Ga in place of one Ru atom 0.7 Å below the Ru(10-10) surface | rev-vdW-DF2 | perpendicular height of gallium measured from the outermost atoms of the clean surface: -0.35 Å | deviation of the gallium atom from the regular lattice position: 0.33 Å | r(Ga–nearest Ru): 2.61 Å | Bader charge on Ga: 0.34 e | max. host atom displacement: 0.06 Å
one Ga-for-Si substitution 0.4 Å deep in NbSi2(10-12) with Si termination | rev-vdW-DF2 | perpendicular height of gallium measured from the outermost atoms of the clean surface: -0.21 Å | deviation of the gallium atom from the regular lattice position: 0.19 Å | r(Ga–nearest Si): 2.59 Å | r(Ga–nearest Nb): 2.80 Å | Bader charge on Ga: -0.11 e | max. host atom displacement: 0.06 Å
Ni/Si-terminated NiSi(111) with one Ni atom 0.5 Å below the surface replaced by Ga, lattice parameters b < a < c | rev-vdW-DF2 (remark: a host atom moved far off its site) | perpendicular height of gallium measured from the outermost atoms of the clean surface: -0.32 Å | deviation of the gallium atom from the regular lattice position: 0.36 Å | r(Ga–nearest Ni): 2.47 Å | r(Ga–nearest Si): 2.54 Å | Bader charge on Ga: 0.24 e | max. host atom displacement: 1.24 Å
Ga substituting for one Si atom in the outermost atomic layer of Si-terminated TaSi2(10-12) | rev-vdW-DF2 | perpendicular height of gallium measured from the outermost atoms of the clean surface: 0.19 Å | deviation of the gallium atom from the regular lattice position: 0.19 Å | r(Ga–nearest Si): 2.60 Å | r(Ga–nearest Ta): 2.75 Å | Bader charge on Ga: -0.16 e | max. host atom displacement: 0.05 Å
NiAl(110) slab with one Ga atom substituted at the Ni site 2.1 Å below its Al/Ni-terminated surface | rev-vdW-DF2 | perpendicular height of gallium measured from the outermost atoms of the clean surface: -1.89 Å | deviation of the gallium atom from the regular lattice position: 0.26 Å | r(Ga–nearest Al): 2.58 Å | r(Ga–nearest Ni): 2.60 Å | Bader charge on Ga: -0.84 e | max. host atom displacement: 0.31 Å
Ga in place of one Si atom 4.5 Å below the Si-terminated hexagonal MoSi2(10-11) surface | rev-vdW-DF2 | perpendicular height of gallium measured from the outermost atoms of the clean surface: -4.53 Å | deviation of the gallium atom from the regular lattice position: 0.01 Å | r(Ga–nearest Si): 2.57 Å | r(Ga–nearest Mo): 2.61 Å | Bader charge on Ga: 0.06 e | max. host atom displacement: 0.07 Å
Ru/Si-terminated CsCl-type RuSi(110) with one Ru atom replaced by Ga at a depth of 0.2 Å | rev-vdW-DF2 | perpendicular height of gallium measured from the outermost atoms of the clean surface: 0.48 Å | deviation of the gallium atom from the regular lattice position: 0.65 Å | r(Ga–nearest Ru): 2.65 Å | r(Ga–nearest Si): 2.72 Å | Bader charge on Ga: 0.36 e | max. host atom displacement: 0.35 Å
Si-terminated tetragonal WSi2(112) with one W atom 3.1 Å below the surface replaced by Ga | rev-vdW-DF2 | perpendicular height of gallium measured from the outermost atoms of the clean surface: -3.28 Å | deviation of the gallium atom from the regular lattice position: 0.15 Å | r(Ga–nearest Si): 2.54 Å | r(Ga–nearest W): 3.07 Å | Bader charge on Ga: 0.17 e | max. host atom displacement: 0.26 Å